Computed values

TaP in I41md, free-standing 1.74 nm thick (112) film, 16 atomic layers, unlike faces with the top one Ta-terminated, 300 K, current along [11-1]
functional: PBEsol on rescaled r2SCAN geometries
remark: not checked against measurements; functionals differ widely on its moments
conductance per unit width in the ballistic limit (Fermi energy shifted by -0.2 eV): 3.45 G₀/nm
conductance per unit width in the ballistic limit (Fermi energy shifted by -0.1 eV): 4.05 G₀/nm
conductance per unit width in the ballistic limit (Fermi energy shifted by +0.1 eV): 3.51 G₀/nm
conductance per unit width in the ballistic limit (Fermi energy shifted by +0.2 eV): 4.41 G₀/nm

SrF₂(111) facet, reaction Sr(Me2amd)* + F* + H(Me2amd)(g) → Sr(Me2amd)2* + HF(g) (Me2amd = N,N'-dimethylacetamidinate) at a top Sr atom (originally bonded to 7 F), 1.29 nm² surface cell
functional: r2SCAN+rVV10
remark: not checked against measurements
ligand-uptake reaction energy: 1.28 eV

In-Ga-Zn oxide (amorphous, 2:1:1 metal atomic ratio), In atom (neighbours O at 2.08, 2.12, 2.14, 2.18, 2.38 and 2.49 Å; nearest metal Ga at 3.06 Å; 2.59 Å from the defect) at interstitial H (charge +1; as a hydroxyl; nearest metals Zn at 2.6 Å, In at 2.6 Å, In at 2.6 Å, Zn at 3.0 Å and Ga at 3.0 Å)
functional: LAK on r2SCAN geometries
remark: such values missed their lab check, which had only other elements; a learned potential made the glass
C_Q(¹¹⁵In): 286 MHz
quadrupole asymmetry parameter η: 0.57

AlMe2Cl adsorbed on fluorinated wurtzite ZnO(10-10), with 11.9 F per nm², non-dissociative adsorption, θ = 0.75 nm⁻²
functional: ωB97M-V//r2SCAN+rVV10
remark: not checked against measurements; the surface is metastable, as it has a lower form; at best metastable, as a reacted form is lower in r2SCAN+rVV10; a bond of the surface opens
energy of adsorption from one-half of an isolated [(CH3)2AlCl]2 molecule: -1.30 eV